First-principles data

With a mean-field microkinetic model on RPBE//rev-vdW-DF2 (worse than guessing on published processes), we obtain for thermal ALD of NiSi on Ni/Si-terminated NiSi(111) from Ni(tmeda)Cl2, then SiH2Cl2 (doses: 10 Pa for 2 s then 100 Pa for 10 s, with 5 s purges, tmeda: tetramethylethylenediamine) (remark: this model missed its lab check; growth from the precursor alone may be false; the model has no sink for the precursor's carbon, so any that stays limits growth; some by-products' volatility is assumed; the precursor may be bound too weakly, as this method favours another spin; no growth of NiSi; that may be false, as this functional puts deposition too far uphill) a net Ni growth per cycle (400 °C) of 0.066 atoms/nm² and a net Si growth per cycle (400 °C) of 0.026 atoms/nm². Calculations on thermal ALD of Ni2Si on Ni-terminated δ-Ni2Si(100) (axes b < a < c) from Ni(iPr-amd)2, then Si3H8 (doses: 10 Pa for 2 s then 100 Pa for 10 s, with 5 s purges, iPr-amd: N,N'-diisopropylacetamidinate) with a mean-field microkinetic model on optB88-vdW//rev-vdW-DF2 (worse than guessing on published processes) (remark: this model missed its lab check; growth from the precursor alone may be false; the model has no sink for the precursor's carbon, so any that stays limits growth; saturation is unsure, as dense layers rebuild the surface; unlimited, CVD-like growth from an endless supply of gas, off the film's composition, with solid C favoured; the amount may depend on the film's assumed reach) yield a net Ni growth per cycle (200 °C) of 76 atoms/nm² and a net Si growth per cycle (200 °C) of 150 atoms/nm². Calculations on thermal ALD of NiSi2 on Si-terminated NiSi2(111) using Ni(Me-amd)2 followed by Si3H8 (doses: 10 Pa for 2 s then 100 Pa for 10 s, with 5 s purges, Me-amd: N,N'-dimethylacetamidinate) with a mean-field microkinetic model on optB88-vdW//rev-vdW-DF2 (worse than guessing on published processes) (remark: this model missed its lab check; growth from the precursor alone may be false; the precursor already loosens a ligand as it lands; the model has no sink for the precursor's carbon, so any that stays limits growth; saturation is unsure, as dense layers rebuild the surface; self-limited growth, with solid Si3N4 favoured; not yet steady) yield a net Ni growth per cycle (200 °C) of 0.33 atoms/nm² and a net Si growth per cycle (200 °C) of 0.66 atoms/nm².